Calculated properties

DFT-r2SCAN predicts that SrZn13 [Fm-3c] has a Fermi-level density of states of 0.15 per eV per atom.
DFT-r2SCAN gives Ca4MgIn [No. 12] a Fermi-level density of states of 0.69 per eV per atom.
DFT-r2SCAN predicts that Y6Ni2Ru [No. 71] has a Fermi-level density of states of 0.91 per eV per atom.
DFT-r2SCAN predicts that NbCrGe [No. 62] has a Fermi-level density of states of 0.24 per eV per atom.
DFT-r2SCAN gives Mg2AgAuAs2 [No. 6] a Fermi-level density of states of 0.051 per eV per atom.
DFT-r2SCAN predicts that Zr2P3S [No. 99] has a Fermi-level density of states of 0.18 per eV per atom.
DFT-r2SCAN gives PdPt4InGe [P4/mmm] a Fermi-level density of states of 0.34 per eV per atom.
DFT-r2SCAN gives Ca2In3Si2 [No. 12] a Fermi-level density of states of 0.33 per eV per atom.
DFT-r2SCAN predicts that V12MoSi3 [No. 47] has a Fermi-level density of states of 0.89 per eV per atom.
DFT-r2SCAN gives Hf4Fe4Si7 [No. 139] a Fermi-level density of states of 0.35 per eV per atom.
r²SCAN+rVV10 predicts that Ba2HfTiSe6 [No. 166] has a Fermi-level density of states of 0.038 per eV per atom.
DFT-r2SCAN gives YRhPd4 [No. 65] a Fermi-level density of states of 0.77 per eV per atom.
DFT-r2SCAN gives GeP2 [No. 205] a Fermi-level density of states of 0.22 per eV per atom.
DFT-r2SCAN gives La12Ag5In [No. 71] a Fermi-level density of states of 1.25 per eV per atom.
DFT-r2SCAN predicts that Ag5SbSe5 [No. 12] has a Fermi-level density of states of 0.37 per eV per atom.
DFT-r2SCAN gives La3NiZn2 [No. 62] a Fermi-level density of states of 0.81 per eV per atom.
DFT-r2SCAN predicts that Ba2PdGa7 [No. 115] has a Fermi-level density of states of 0.47 per eV per atom.
DFT-r2SCAN predicts that Ca2Cu4GeP3 [No. 115] has a Fermi-level density of states of 0.31 per eV per atom.
DFT-r2SCAN gives Sc3TiAl8 [R3m] a Fermi-level density of states of 0.42 per eV per atom.
DFT-r2SCAN gives ScAu6Si2 [No. 123] a Fermi-level density of states of 0.31 per eV per atom.
DFT-r2SCAN gives Mg3In4Sn2 [C2/c] a Fermi-level density of states of 0.38 per eV per atom.
DFT-r2SCAN gives LaAg2GaAl [No. 129] a Fermi-level density of states of 0.59 per eV per atom.
DFT-r2SCAN gives Mg3Pt12Sn [No. 123] a Fermi-level density of states of 0.79 per eV per atom.
r²SCAN+rVV10 predicts that BaSn2Sb2 [No. 166] has a Fermi-level density of states of 0.009 per eV per atom.
r²SCAN+rVV10 predicts that Sr3InN [No. 221] has a Fermi-level density of states of 0.55 per eV per atom.
DFT-r2SCAN gives MgRh2ZnGa2 [P-3m1] a Fermi-level density of states of 0.35 per eV per atom.
r²SCAN+rVV10 gives SnBiAs [No. 12] a Fermi-level density of states of 0.48 per eV per atom.
r²SCAN+rVV10 gives ZrI2Br [No. 63] a Fermi-level density of states of 0.14 per eV per atom.
DFT-r2SCAN gives Ti2PtSi2 [No. 12] a Fermi-level density of states of 0.58 per eV per atom.
r²SCAN+rVV10 gives BaSr2AsN [No. 123] a Fermi-level density of states of 0.010 per eV per atom.
r²SCAN+rVV10 predicts that La4Sb2AsN2 [C2/m] has a Fermi-level density of states of 0.34 per eV per atom.
DFT-r2SCAN gives Ca2Ni2GeSi [No. 99] a Fermi-level density of states of 0.67 per eV per atom.